{"compound": "RbAgAu6S4", "space_group": "Cm", "system": "-1% uniaxial strain along [010]", "method": "PET-OMat-S (machine-learned potential)", "atomic volume [Å^3/atom]": 27.4}
{"compound": "LiVF3", "space_group": "R-3", "method": "WC", "net spin moment [μ_B/atom]": 0.00}